Crystal & Case & Functional & Remark & Result \\
\hline
RuOF4(ads) on C2H5-precovered Ru(0001) with a C2H5 areal density of 4.9 × 10^14 cm⁻² & 1.02 nm² surface supercell & rev-vdW-DF2 & this method missed its lab check on clean surfaces; the layer has a lower arrangement that the search missed; the search may have missed a lower arrangement of the layer & adsorption energy (negative if bound) -4.71 eV; change in adsorption energy from the clean surface (positive if weaker) -0.10 eV \\
Al(C2H5)3 adsorbed on Al-terminated RuAl(100) precovered with 2.5 Me-amd per nm² & 1.61 nm² cell, Me-amd: N,N'-dimethylacetamidinate & optB88-vdW//rev-vdW-DF2 & the same calculation in rev-vdW-DF2 missed its lab check on clean surfaces & adsorption energy (negative if bound) -1.11 eV \\
SiH3CH3 adsorbed on Co/Si-terminated CoSi(100) precovered with 3.4 CH2CHCH2 per nm² & 1.17 nm² cell & optB88-vdW//rev-vdW-DF2 & the same calculation in rev-vdW-DF2 missed its lab check on clean surfaces; the layer rearranges into a higher form than its reference, and a lower one may exist & adsorption energy (negative if bound) -0.66 eV \\
MoH2Cp2 adsorbed on Si-terminated tetragonal MoSi2(112) precovered with 4.8 I per nm² & 1.65 nm² surface supercell & optB88-vdW//rev-vdW-DF2 & the same calculation in rev-vdW-DF2 missed its lab check on clean surfaces; the surface itself rearranges; the layer rearranges into a higher form than its reference, and a lower one may exist & adsorption energy (negative if bound) -0.88 eV \\
SiH2Cl2 adsorbed on Si-terminated CoSi2(111) precovered with 2.7 Me-amd per nm² & 1.49 nm² cell, Me-amd: N,N'-dimethylacetamidinate & r²SCAN+rVV10//rev-vdW-DF2 & the same calculation in rev-vdW-DF2 missed its lab check on clean surfaces; the layer has a lower arrangement that the search missed & adsorption energy (negative if bound) -0.61 eV \\
N2H4(ads) on C6H6-precovered Mo(321) with a C6H6 areal density of 1.2 × 10^14 cm⁻² & 1.67 nm² surface supercell & optB88-vdW//rev-vdW-DF2 & the same calculation in rev-vdW-DF2 missed its lab check on clean surfaces & adsorption energy (negative if bound) -1.74 eV \\
HNMe2 adsorbed on hydroxylated monoclinic ZrO2(001), with 7.5 bridging OH per nm² & molecularly adsorbed at 0.93 per nm² & r²SCAN+rVV10 & not checked against measurements & adsorption energy (negative if bound) -1.14 eV \\
EtSH adsorbed on Si(100)-(2×1), with one Br on each dimer atom & molecularly adsorbed at 0.85 per nm² & HSE06-D3//r²SCAN+rVV10 & not checked against measurements & adsorption energy (negative if bound) -0.34 eV \\